Crystal & Symmetry & Case & Functional & Remark & Result \\
\hline
Li$_3$SbTe$_4$ & P$\bar{4}$3m & - & HSE06 & doubtful & computed largest E$_g$ near the Fermi energy 1.595 eV \\
potassium chloroplatinite & P4/mmm & substitutional selenium on the chlorine site, substituted fraction x = 1/16 & vdW-DF & - & computed largest E$_g$ near the Fermi energy 1.243 eV; computed energy separation between the highest filled and lowest empty states 0.155 eV \\